Calculated properties

Task: estimate the r2SCAN meta-GGA result for substitutional Ba (BaC) in cubic diamond (C).
Answer: nearest-neighbour Ba–C distance, charge state -1 1.99 Å, distance of the Ba atom from the lattice site, charge -1 0.20 Å, nearest-neighbour Ba–C distance, charge state -2 2.07 Å and distance of the Ba atom from the lattice site, charge -2 0.04 Å

Q: What does r2SCAN meta-GGA give for Ba at the Si position (BaSi) in 4H-SiC in P6<sub>3</sub>mc, no. 186 (Wyckoff 2a site, 4-fold coordinated by C, mean neighbour distance 1.88 Å)?
A: The nearest-neighbour Ba–C distance, charge state +1 is 2.37 Å, the distance of the Ba atom from the lattice site, charge +1 is 0.03 Å, the nearest-neighbour Ba–C distance, charge state 0 is 2.37 Å, the distance of the Ba atom from the lattice site, charge 0 is 0.17 Å, the nearest-neighbour Ba–C distance, charge state -1 is 2.37 Å and the distance of the Ba atom from the lattice site, charge -1 is 0.20 Å.